DFT results

formula	system	method	remark	result
2H-WSe2 (P63/mmc) with 6.25% of the Se atoms replaced by As (2.0×10²¹ cm⁻³)	neutral dopants periodically arranged in the layered bulk, cell fixed to the undoped r2SCAN+rVV10 one, spin-orbit interaction omitted	HSE06 on r2SCAN+rVV10 geometries	not checked against measurements; unreliable, as the coarse k-mesh may polarize the carriers falsely	valence-band-edge spin splitting ΔEv (minority − majority) 0.183 eV; conduction band edge spin splitting (minority minus majority) 0.016 eV
2H-MoTe2 (P63/mmc) with Ta on 12.5% of the Mo sites (1.6×10²¹ cm⁻³)	bulk layered crystal, periodic array of neutral dopants, at the undoped r2SCAN+rVV10 lattice, no spin-orbit coupling	LAK on r2SCAN+rVV10 geometries	not checked against measurements	valence-band-edge spin splitting ΔEv (minority − majority) 0.063 eV